First-principles data

## Ca3Au in #62
G₀W₀@r2SCAN results
inelastic lifetime τ of 2 eV electrons in the G0W0 approximation: 3.4 fs
λ_IMFP of electrons at an energy of 2 eV (G0W0): 0.5 nm
λ_IMFP of electrons at an energy of 5 eV (G0W0): 0.13 nm
G0W0 hole lifetime at 2 eV: 1.9 fs
inelastic scattering length of holes at 2 eV in the G0W0 approximation: 0.6 nm